r2SCAN+rVV10 predicts that monoclinic (P21/c) Hf0.5Zr0.5O2 with Si on 3.12% of the cation sites and Ce on 3.12% of the cation sites (stress-free, one quasi-random Hf15Zr15SiCeO64 cell) has a mean Bader net atomic charge on silicon of 3.29 e, a mean Bader net atomic charge on hafnium of 2.72 e, a mean Bader net atomic charge on zirconium of 2.68 e, a mean Bader net atomic charge on cerium of 2.41 e and a mean Bader net atomic charge on oxygen of -1.36 e.